* Nb2Cr3Mo (R-3m): RPA@r²SCAN ΔH_mix relative to NbCr₂ (Fd-3m) and NbMo₂ (Fd-3m) 10.98 meV atom⁻¹